Calculated properties

| Compound | Case | Method | Remark | Integrated IR absorption intensity per cell, polarised along the surface normal [km/mol] |
|---|---|---|---|---|
| H-terminated Si₀.₅Ge₀.₅(100)-(2×1) (one H per dimer atom) | band of the antisymmetric Hf-N stretch of N bonded to two C and Hf (mixed with the rock of CH3 bonded to N; 2 modes per cell) at the reacting site after the step Si-H* + Hf(NMe2)4 → Si-Hf(NMe2)3* + HNMe2, in-plane cell area of 1.2 nm² | r²SCAN+rVV10 | not checked against measurements; this method's intensities are noisy on Si and Ge, and weak ones by twofold or more; one random arrangement of the alloy; the product may have lower forms | 0.3 |
| H-terminated Si(001)-(2×1) | band of the Si-H stretch of SiH2 bonded to two Si (the lower in wavenumber of 2 such; one mode per cell) at the reacting site before the step H* + H* → H2(g) (with both atoms from the first of two neighbouring top atoms that aren't dimerised (SiH-H and GeH-H); each site atom also has an outer H), in-plane cell area of 2.4 nm² | r²SCAN+rVV10 | not checked against measurements; this method's intensities are noisy on Si and Ge, and weak ones by twofold or more | 4.8 |
| low-cristobalite SiO₂(101) (OCH₃ coverage: 4.9 nm⁻²) | band of the symmetric C-H stretch of CH3 bonded to O (8 modes per cell), in-plane cell area of 1.6 nm² | r²SCAN+rVV10 | not checked against measurements | 130 |
| Ru(0001) (clean) | band of the in-plane vibration of H bonded to three Ru (the lower in wavenumber of 2 such; one mode per cell) at the reacting site after the step NH3 → NH2* + H* (NH3 dissociates at a bond to H), in-plane cell area of 1.0 nm² | PBEsol | not checked against measurements; the product may have lower forms | 0.1 |